Computed values

## wurtzite aluminum nitride, Pt atom occupying an Al lattice site, charge -2, spin 1/2, about C1 symmetry, nucleus: Al with 4 N at 1.88 to 1.89 Å, 5.08 Å from the atom with the most spin
PBEsol on HSE06 geometries results
remark: the isotropic part lacks core polarization
²⁷Al Fermi contact coupling A<sub>iso</sub>: 9.37 MHz
²⁷Al anisotropic hyperfine constant b (A∥ = a + 2b): 0.89 MHz